First-principles data

## wurtzite aluminum phosphide (P6₃mc, #186)
a fit to the RPA's screening (on r2SCAN's bands) results
reciprocal screening length: 1.21 Å⁻¹

## Na5GaGe2 (P21/m)
a fit to the RPA's screening (on r2SCAN's bands) results
reciprocal screening length: 0.97 Å⁻¹

## triclinic W₃O₄Cl₈ (P1, #1)
a fit to the RPA's screening (on r2SCAN's bands) results
reciprocal screening length: 1.22 Å⁻¹

## BaSrPI (P21/m)
a fit to the RPA's screening (on r2SCAN's bands) results
reciprocal screening length: 1.15 Å⁻¹

## orthorhombic InSbSe₃ (Pnma, #62)
a fit to the RPA's screening (on r2SCAN's bands) results
reciprocal screening length: 1.19 Å⁻¹

## Cs3Bi2Cl9 (P-3m1)
a fit to the RPA's screening (on r2SCAN's bands) results
reciprocal screening length: 1.20 Å⁻¹

## trigonal Bi₂SeS₂ (P3̄m1, #164)
a fit to the RPA's screening (on r2SCAN's bands) results
reciprocal screening length: 1.18 Å⁻¹

## trigonal Ga₆Al₂S₉ (P3m1, #156)
a fit to the RPA's screening (on r2SCAN's bands) results
reciprocal screening length: 1.25 Å⁻¹